We ran RPBE on neutral C<sub>i</sub> in SnSiC<sub>2</sub> in #156 (simulation box of 36 atoms) and found that its cell spin magnetic moment is 2 μ_B and its largest local spin magnetic moment μ<sub>spin</sub> is 0.702 μ_B.

We ran RPBE+D3 on Br<sub>S</sub> (next to 3 In) in InGaSSe in #156 (1 of 8 replaced) (remark: doubtful: the moment doesn't fit the electron count, so bands are partly filled on this k-mesh) and found that its cell spin magnetic moment is 0.558 μ_B and its largest local spin magnetic moment μ<sub>spin</sub> is 0.053 μ_B.

When F substituting for O (site 2 of 4) in HfZr2TiO8 in P2 (1 in 32) is calculated with DFT (PBEsol) (remark: doubtful: the moment doesn't fit the electron count, so bands are partly filled on this k-mesh), the cell spin magnetic moment is 0.690 μ_B and the largest local spin magnetic moment μ<sub>spin</sub> is 0.116 μ_B.

We ran DFT (PBEsol) on neutral Ga<sub>P</sub> (next to 4 Al) in GaAl<sub>4</sub>P<sub>5</sub> in #44 (simulation box of 30 atoms) (remark: doubtful: the moment doesn't fit the electron count, so bands are partly filled on this k-mesh) and found that its cell spin magnetic moment is 1.558 μ_B and its largest local spin magnetic moment μ<sub>spin</sub> is 0.274 μ_B.

When a neutral Sb vacancy (site 2 of 2) in a sheet of GeSb2Te4 (28-atom cell) is calculated with r2SCAN meta-GGA (remark: doubtful: the moment doesn't fit the electron count, so bands are partly filled on this k-mesh), the cell spin magnetic moment is 0.778 μ_B and the largest local spin magnetic moment μ<sub>spin</sub> is 0.119 μ_B.

When Hf<sub>Y</sub> in YAlO<sub>3</sub> in #155 (1 of 8 replaced) is calculated with r2SCAN meta-GGA, the cell spin magnetic moment is 0.999 μ_B and the largest local spin magnetic moment μ<sub>spin</sub> is 0.435 μ_B.

When Sb substituting for Ge in KAgGeF6 in F-43m (1 in 4) is calculated with r2SCAN meta-GGA, the cell spin magnetic moment is 1 μ_B and the largest local spin magnetic moment μ<sub>spin</sub> is 0.257 μ_B.

We ran WC on C substituting for N (next to 2 Ge and 1 Si) in Ge3Si3N8 in R3 (1 in 16) and found that its cell spin magnetic moment is 1 μ_B and its largest local spin magnetic moment μ<sub>spin</sub> is 0.234 μ_B.

We ran LAK on a vanadium-for-Hf substitution (site 2 of 2) in Hf<sub>3</sub>ZrO<sub>8</sub> in #121 (1 of 6 replaced) and found that its cell spin magnetic moment is 1 μ_B and its largest local spin magnetic moment μ<sub>spin</sub> is 0.966 μ_B.

We ran r2SCAN meta-GGA on Mo<sub>Nb</sub> in Tl<sub>3</sub>NbSe<sub>4</sub> in #217 (1 of 4 replaced) and found that its cell spin magnetic moment is 1 μ_B and its largest local spin magnetic moment μ<sub>spin</sub> is 0.827 μ_B.

When neutral Mo<sub>Se</sub> (site 2 of 4) in W<sub>3</sub>MoSe<sub>8</sub> in #187 (simulation box of 36 atoms) is calculated with rev-vdW-DF2, the cell spin magnetic moment is 2.001 μ_B and the largest local spin magnetic moment μ<sub>spin</sub> is 1.357 μ_B.

When neutral V<sub>Ta</sub> in TaNbO<sub>5</sub> in #6 (simulation box of 28 atoms) is calculated with DFT-LDA (remark: doubtful: the moment doesn't fit the electron count, so bands are partly filled on this k-mesh), the cell spin magnetic moment is 4.556 μ_B and the largest local spin magnetic moment μ<sub>spin</sub> is 0.871 μ_B.

We ran DFT (PBE) on neutral Cl<sub>Ga</sub> in a sheet of TiGaCl<sub>6</sub> (simulation box of 32 atoms) (remark: doubtful: the moment doesn't fit the electron count, so bands are partly filled on this k-mesh) and found that its cell spin magnetic moment is 1.411 μ_B and its largest local spin magnetic moment μ<sub>spin</sub> is 0.517 μ_B.

We ran r2SCAN meta-GGA on In substituting for Si (6-fold site) in gamma-Si3N4 in Fd-3m (1 in 12) (remark: doubtful: the moment doesn't fit the electron count, so bands are partly filled on this k-mesh) and found that its cell spin magnetic moment is 0.555 μ_B and its largest local spin magnetic moment μ<sub>spin</sub> is 0.071 μ_B.

We ran DFT (PBEsol) on a neutral As vacancy in Al2AsP in P-4m2 (32-atom cell) and found that its cell spin magnetic moment is 0.926 μ_B and its largest local spin magnetic moment μ<sub>spin</sub> is 0.043 μ_B.

We ran DFT (PBE) on neutral V<sub>Li</sub> (2-fold site) in Li<sub>6</sub>O<sub>2</sub>ClBr in #123 (simulation box of 30 atoms) and found that its cell spin magnetic moment is 0.990 μ_B and its largest local spin magnetic moment μ<sub>spin</sub> is 0.248 μ_B.